{"compound": "cubic lithium hexafluoroantimonate (LiSbF6)", "space_group": "Fm-3m, #225", "method": "DFT-r2SCAN", "remark": "without LO-TO splitting", "highest-frequency Γ mode without LO–TO splitting [cm⁻¹]": 665}
{"compound": "orthorhombic K2AgTaS4", "space_group": "Fddd, #70", "method": "DFT-r2SCAN", "ε_elec from r2SCAN": 4.02}